Computed values

r2SCAN predicts that Zr2FeCo3 (space group R-3m) has an average DOS within approximately ±0.2 eV of the Fermi level of 0.908 states/eV per atom, a spin polarisation near the Fermi level of -16.46 % and a maximum spin magnetic moment on a single atom of 2.545 μB.

PBE+D3(BJ) gives NbMo3S8 (space group P-6m2) (+1.5% uniaxial strain along [0001], other dimensions held) an average DOS within approximately ±0.4 eV of the Fermi level of 0.189 states/eV per atom.

SCAN predicts that La2YTaO7 (space group Cmmm) (remark: doubtful) has an average electron effective mass of 0.96 m0.

rigid-ion Morse (force field) predicts that MgZn2O3 (space group Cm) (-1% biaxial strain in the (001) plane) has a strain-induced change in total energy of 1.275 meV/atom and an average of the two in-plane principal stresses (tension taken as positive) of -1.776 GPa.